DFT results

Within r²SCAN, a Ga atom (bonded to 5 O; 3.80 Å from the defect) at an O vacancy holding one H (charge +1; as H on metal; the missing O was bonded to 2 In and 1 Ga; nearest metals Ga at 1.8 Å, In at 2.2 Å, In at 3.0 Å, Ga at 3.7 Å and Ga at 3.7 Å) in InGaZnO<sub>4</sub> in the amorphous phase (remark: such values missed their lab check; a learned potential made the glass) is found to have a quadrupole coupling C_Q of ⁷¹Ga of 14.0 MHz and a field-gradient asymmetry η of 0.47.